{"formula": "CdZnCl4", "sg": "I-4", "xc": "PBEsol", "hole effective mass m_h* harmonically averaged over directions [m_0]": 1.159, "shear modulus (VRH average) [GPa]": 4.23, "VRH Young's modulus [GPa]": 10.90, "second-order elastic constant C11 [GPa]": 11.06, "second-order elastic constant C12 [GPa]": 4.70}
{"formula": "alpha-CsPbI3", "sg": "Pm-3m", "xc": "PBEsol", "hole effective mass m_h* harmonically averaged over directions [m_0]": 0.115}